DFT results

When IrNi14Sn (Amm2, orthorhombic) is calculated with r²SCAN, the mean Bader basin volume (Ni) is 11.0 Å³, the mean Bader basin volume (Ir) is 16.4 Å³ and the mean Bader basin volume (Sn) is 13.3 Å³.
We ran r²SCAN on CrMnFeAs (F-43m) and found that its mean Bader basin volume (Cr) is 10.9 Å³, its mean Bader basin volume (Mn) is 11.3 Å³, its mean Bader basin volume (Fe) is 11.8 Å³ and its mean Bader basin volume (As) is 16.9 Å³.